Crystal	Space group	Theory	Remark	Net magnetic moment [μB/atom]
Sn11MoO24	Pmmm, #47	r²SCAN	-	0.0
Ga2Ge2O7	P2_1/c, #14	r²SCAN	-	0.0
Sc3Co2Ga9	Immm	r²SCAN	-	0.0
RuTaO4	Cmmm, #65	r²SCAN	the magnetic order is undecided	0.0